PET-OMAD-S (machine-learned potential) predicts that InBi3STe5 in No. 8 (remark: doubtful: it includes the strain energy of another functional's geometry) has a formation energy of -0.24 eV/atom. r²SCAN predicts that intermetallic IrRhNiAg in No. 35 (remark: doubtful: it includes the strain energy of another functional's geometry) has a formation energy of 0.28 eV/atom.